## CaNb2In4 (I4/mmm, No. 139)
HISS results
remark: without LO-TO splitting
highest Γ-point phonon frequency: 221 1/cm

## Sc4BiS3 (I4/mmm, No. 139)
MACE-MPA-0 (machine-learned potential) results
remark: without LO-TO splitting
highest Γ-point phonon frequency: 353 1/cm

## aluminum monoselenide, ultrathin sheet, +1% biaxial strain in its plane
DFT-PBEsol results
remark: without LO-TO splitting
highest Γ-point phonon frequency: 453 1/cm

## Li2MgCl4 (Cmmm, No. 65)
DFT-PBEsol results
remark: without LO-TO splitting
highest Γ-point phonon frequency: 381 1/cm

## BaPtSi3 (I4mm, No. 107), -4.5% biaxial strain in the (001) plane, other dimensions held
DFT (r2SCAN) results
remark: without LO-TO splitting
highest Γ-point phonon frequency: 383 1/cm

## Fe3Co2Pt (P-3m1, No. 164)
MACE-MPA-0 (machine-learned potential) results
remark: without LO-TO splitting
highest Γ-point phonon frequency: 255 1/cm

## Sc6Bi2P (P-62m, No. 189)
MACE-MPA-0 (machine-learned potential) results
remark: without LO-TO splitting
highest Γ-point phonon frequency: 324 1/cm

## Hf2ZnAl (P4/mmm, No. 123)
MACE-MPA-0 (machine-learned potential) results
remark: without LO-TO splitting
highest Γ-point phonon frequency: 258 1/cm

## Co3NP (Cmcm)
DFT (r2SCAN) results
remark: without LO-TO splitting
highest Γ-point phonon frequency: 850 1/cm

## LaSn2TaO6 (Fm-3m, No. 225)
DFT-PBEsol results
remark: without LO-TO splitting
highest Γ-point phonon frequency: 854 1/cm

## Cs2CaCd2Te4 (C2/m, No. 12)
PET-OMat-S (machine-learned potential) results
remark: without LO-TO splitting
highest Γ-point phonon frequency: 179 1/cm

## La6BiSe8 (Fm-3m, No. 225)
PET-OMat-S (machine-learned potential) results
remark: without LO-TO splitting
highest Γ-point phonon frequency: 179 1/cm

## HfTaRu2O8 (C2/m, No. 12)
MACE-MPA-0 (machine-learned potential) results
remark: without LO-TO splitting
highest Γ-point phonon frequency: 682 1/cm

## Hf3AlN2 (Immm, No. 71)
PET-OMAD-S (machine-learned potential) results
remark: without LO-TO splitting
highest Γ-point phonon frequency: 518 1/cm

## Nb2CoAl3 (R-3m, No. 166)
N12 results
remark: without LO-TO splitting
highest Γ-point phonon frequency: 569 1/cm

## ZrPtSi (P-62m)
SevenNet-l3i5 (machine-learned potential) results
remark: without LO-TO splitting
highest Γ-point phonon frequency: 345 1/cm

## ScCuOSe (R-3m, No. 166)
SevenNet-0 (machine-learned potential) results
remark: without LO-TO splitting
highest Γ-point phonon frequency: 485 1/cm

## VCd3 (Pm-3m, No. 221)
MACE-MPA-0 (machine-learned potential) results
remark: without LO-TO splitting
highest Γ-point phonon frequency: 142 1/cm

## ordered BaZn0.5Cd0.5 (Imm2, No. 44)
PET-OMat-S (machine-learned potential) results
remark: without LO-TO splitting
highest Γ-point phonon frequency: 113 1/cm

## HfSn4Se10 (P-3m1, No. 164)
SevenNet-l3i5+D3(BJ) (machine-learned potential) results
remark: without LO-TO splitting
highest Γ-point phonon frequency: 226 1/cm

## In2GaP2As (Immm, No. 71)
PET-OMat-S (machine-learned potential) results
remark: without LO-TO splitting
highest Γ-point phonon frequency: 227 1/cm

## GdPdSn (P-62m, No. 189)
hybrid DFT (HSE06) results
remark: without LO-TO splitting
highest Γ-point phonon frequency: 183 1/cm

## Cu3Pt3NiSn (Amm2, No. 38)
SevenNet-l3i5 (machine-learned potential) results
remark: without LO-TO splitting
highest Γ-point phonon frequency: 222 1/cm

## K2GeCl6 (I4/m, No. 87)
SevenNet-l3i5 (machine-learned potential) results
remark: without LO-TO splitting
highest Γ-point phonon frequency: 284 1/cm